Formula  Theory  Remark  E_bind (neutral defects, energy released on pairing) [eV]
Mo vacancy–H adatom complex in freestanding monolayer 2H-MoS2  r²SCAN+rVV10  not checked against measurements  2.28
Ta on W's site beside an adatom of H in free-standing monolayer 2H-WS2  rev-vdW-DF2  the same atoms are lower as another defect; not checked against measurements  1.52
Mo on W's site beside O on Se's site in free-standing monolayer 2H-WSe2  r²SCAN+rVV10  not checked against measurements  -0.06
coplanar Mo_Se–V_Se defect pair in 2D 2H-MoSe2 (free-standing monolayer)  r²SCAN+rVV10  not checked against measurements  0.61